Crystal, System, Functional, Remark, (+1/0) charge transition level above the VBM of amorphous HfO2 [eV]
V_O with added H near the a-HfO2/a-Al2O3 interface, "a-Al2O3 side of interface 1, d = 0.1 Å", TASK, one site in one model; a metastable level in HSE06; the glass itself may hold the carrier; the same calculation in HSE06 missed its lab check, 5.19